Simulation summary

[vdW-DF2] HfZr2S3Se3 (Cm) (remark: doubtful: it includes the strain energy of another functional's geometry): ΔH_f = -1.60 eV/atom
[PET-MAD-S 1.6 (machine-learned potential)] BaSrPbF6 (Imm2): ΔH_f = -3.69 eV/atom
[DFT (r2SCAN)] Sn3Si3C4Ge2 (Cm): ΔH_f = 0.51 eV/atom
[r2SCAN+rVV10] LaFeSi3 (I4mm): ΔH_f = -0.49 eV/atom
[DFT (r2SCAN)] Ba2Sb2As3P (P1): ΔH_f = -0.75 eV/atom
[DFT (r2SCAN)] MnFe4 (Fmmm) (remark: doubtful): ΔH_f = 0.09 eV/atom
[r2SCAN+D3(BJ)] AtBr2Cl (Cmc2_1) (remark: doubtful: it relaxed to a cell whose proportions differ from the given one's by over 8%): ΔH_f = -0.49 eV/atom
[DFT (LDA)] RbNaPb2SbAs (Cm): ΔH_f = -0.30 eV/atom